We ran GGA-PBEsol on HfZrSi2O8 [I-4m2] (+4.5% biaxial strain in the (001) plane, other dimensions held) and found that its calculated smallest direct gap is 4.496 eV.

In experiments on SiO2 (P41212), a = 4.979 Å (cristobalite (tetragonal)) and the density is 2.26 g/cm³ (cristobalite, X-ray density, phase in fly ash sintered at 1200 C, X-ray diffraction). We ran GGA-PBE on alpha-cristobalite SiO₂ [P4₁2₁2, no. 92] and found that its lattice constant a is 5.084 Å, its lattice constant c is 7.102 Å, its density is 2.174 g/cm³ and its mean distance to the nearest neighbour is 1.625 Å.

We ran GGA-PBEsol on BaScSiH [P-6m2, no. 187] and found that its lowest optical phonon at the zone centre (negative if imaginary) is 131.6 cm⁻¹.

When Zn7S6Se [Imm2] is calculated with DFT-LDA, the energy of formation is -0.9 eV per atom.

We ran GGA-PBEsol on TaW [Cmmm] (-3% uniaxial strain along [010]) (remark: without LO-TO splitting) and found that its top optical phonon is 199 cm⁻¹.

When YAlO₃ [R-3c, no. 167] is calculated with GGA-PBE, the mean electron mass is 1.07 electron masses.

We ran GGA-PBEsol on O2-type LiCoO₂ (-2.25% biaxial strain in the (0001) plane) and found that its energy relative to the unstrained cell is 11.80 meV/atom and its mean in-plane stress, positive in tension is -10.33 GPa.

We ran GGA-PBEsol on ordered Sn₀.₅Ge₀.₅S [R-3m, no. 166] and found that its elastic constant C44 is 62.12 GPa, its Poisson's ratio (Hill average) is 0.242, its longitudinal speed of sound in a polycrystal is 4.925 km/s, its transverse speed of sound in a polycrystal is 2.874 km/s and its elastic Debye temperature is 342.5 K.

We ran HSEsol on WVMo₂S₈ [P-6m2, no. 187] and found that its largest spin moment on one atom is 1.112 μB.

We ran SCAN on ScNbO₄ [P-4m2, no. 115] and found that its hole mass (harmonic mean over directions) is 1.290 m_e.

We ran SevenNet-0 (machine-learned potential) on ordered Sc₀.₇₅Ga₀.₂₅N [R-3m, no. 166] and found that its bulk modulus is 212 GPa.

We ran PET-OMAD-S+D3(BJ) (machine-learned potential) on CuGaBr₄ [P2/m, no. 10] and found that its energy of formation is -0.8 eV per atom.